DFT results

| Crystal | Space group | System | Functional | Remark | Result |
|---|---|---|---|---|---|
| second TS in the H3O⁺-mediated acidic hydrolysis of the In-As linkage of In(OH)2(H2O)-AsH2, an InAs cluster, in water | - | 1 further explicit water, etchant at 1 mol/L, hydrolysis; at this point: In-As breaks | ωB97M-V/SMD//B3LYP-D4 | - | WBI of the In–As bond to the leaving group 0.13; IAO charge on the central In atom 1.61 e; q_IAO(leaving As) 0.15 e |
| bare MgO(100) | - | ordered monolayer of the alcohol C10H5F17O (R-OH → RO* + H*, R = 1H,1H,2H,2H-perfluorodecyl, H* on a surface anion), 3.25 molecules per nm², 2 per cell | BEEF-vdW on rev-vdW-DF2 geometries | this kind of calculation missed its lab check; such changes were mostly too negative; protons moved, so the layer isn't quite the equation's product | coating-induced work function change Δφ from the vacuum level shift under flat-band conditions 1.03 eV |
| HfO2 (orthorhombic, (100) orientation) on Al2O3 (amorphous) | - | O atom (bonded to 3 Al at 1.83 to 1.92 Å and 1 Hf at 2.38 Å; 0.8 Å into the amorphous Al2O3 from the interface) in a stack | r2SCAN ΔSCF on HSE06 geometries | atoms' shifts narrowly missed their lab check; one small model of the interface | ΔEB(O 1s) referenced to the average line position inside the a-Al2O3 layer 0.07 eV |
| carborundum | P6_3mc, hexagonal | Na occupying an interstitial site at a (3,1)-type single Shockley fault lying in the (0001) plane, 4H, Zhdanov sequence towards the Si face, q = +1 | r2SCAN (VASP) | not checked against measurements; uncertain by about 0.005 eV from the potential step across the fault | fault segregation energy, minimum-energy site near the middle of the polar fault, negative for attraction, relative to the guest's lower-energy side 0.006 eV |